VCrW [No. 107]; WC; DOS within ~0.2 eV of E_F 0.480 states/eV per atom; average Fermi velocity 6.040 10⁵ m/s
RbLaSSe [No. 160]; GGA-PBEsol; effective mass of electrons 0.63 m0
ScPtAu [No. 107]; TM; DOS within ~0.2 eV of E_F 0.503 states/eV per atom; average Fermi velocity 4.827 10⁵ m/s
BN [F-43m], +0.75% shear strain between [110] and [001]; HSE06+BSE; index of refraction n at a wavelength of 589 nm accounting for electron-hole attraction 2.248 [expt.: unstrained BN (zincblende, F-43m): refractive index = 2.117 (visible range)]
TiNbP2 [No. 164], on the lattice of TiWP2; r2SCAN meta-GGA; average distance from each atom to its closest neighbor 2.462 Å; average nearest-neighbor distance at the 6-coordinate Nb site 2.503 Å
Zr4InAl [No. 187]; MACE-MPA-0 (machine-learned potential); lowest ω_opt(Γ) (< 0 if imaginary) 71.05 cm⁻¹
Zn3CdO2S2 [No. 5], +3% biaxial strain in the (001) plane; HSE03; theoretical minimum direct band gap 1.806 eV; E(ε) − E(0) 10.39 meV per atom; mean in-plane stress σ_∥ (positive = tensile) 3.327 GPa
CsRbAu2O4 [Amm2], at 3 GPa; r2SCAN meta-GGA; lowest ω_opt(Γ) (< 0 if imaginary) 41.56 cm⁻¹
Al2O3 [No. 194]; DFT-LDA; theoretical minimum direct band gap 4.361 eV [expt.: Al2O3 (α, R-3c): band gap = 8.8 eV (300 K)]
SrAuCuGe2 [No. 119], +0.75% biaxial strain in the (001) plane; r2SCAN meta-GGA; lowest ω_opt(Γ) (< 0 if imaginary) 19.52 cm⁻¹
GdNi4Sn [No. 65]; r2SCAN meta-GGA; lowest ω_opt(Γ) (< 0 if imaginary) 84.01 cm⁻¹
AgMnO2 [No. 12], +2% biaxial strain in the (100) plane; r2SCAN meta-GGA (remark: not the ground state); lowest ω_opt(Γ) (< 0 if imaginary) 83.13 cm⁻¹